Simulation summary

compound & system & functional & remark & average distance from B to its nearest neighbors [Å] & shortest nearest-neighbour bond length at the boron atom [Å] & longest first-neighbour distance around the boron atom [Å] & B off-centering distance [Å] & mean bond distance between the atom to be replaced and its first neighbours in the perfect host crystal [Å] & direction-averaged linear strain of the lattice at zero stress [%] \\
\hline
In2O3 (Ia-3) with B on 3.12% of the In sites (9.5×10²⁰ cm⁻³) & periodic array of neutral dopants, site beside 6 O, at the undoped r2SCAN lattice, site symmetry 1 & r²SCAN & not checked against measurements; another form is close in energy, and other methods may prefer it & 2.298 & 1.396 & 3.389 & 1.06 & 2.189 & -0.155 \\